Simulation summary

| Compound | System | Theory | Remark | Segregation energy from a substitutional site in bulk Ir (negative if bound) [eV] |
|---|---|---|---|---|
| Cu segregated at the Σ9 (221)[1-10] symmetric tilt grain boundary in fcc Ir | replacing Ir at the most open boundary site, coverage of one solute atom per 0.89 nm² | DFT-r2SCAN | this method missed its lab check | -0.21 |